compound & system & theory & remark & log10 of the rate constant of the reaction from the adsorbed state in s⁻¹ (250 °C) \\
\hline
methylated amorphous SiO$_2$ with 2.8 Si-CH$_3$/nm² and 1.4 OH/nm² (model of SiOCH) & reaction [C4H12NSi]* + Ru(cymene)(chd) → [C4H12NSi]Ru(cymene)* + chd (Ru(cymene)(chd) = (1,3-cyclohexadiene)(p-cymene)ruthenium) at a full inhibitor layer of bis(dimethylamino)dimethylsilane (bound by SiMe2(NMe2)2 + H* → SiC4H12N* + C2H7N; 0.7 per nm²), 1.45 nm² slab cell, gas phase at 10 Pa & transition-state theory on HSE06-D3(BJ)//r2SCAN+rVV10 & not checked against measurements; from a constrained structure, not a true saddle; one patch of a glass that a learned potential made; the products lie above the transition state; the slab may have a lower form; the top may be a constrained point on the way into the layer; with estimated vibrations & -12.6 \\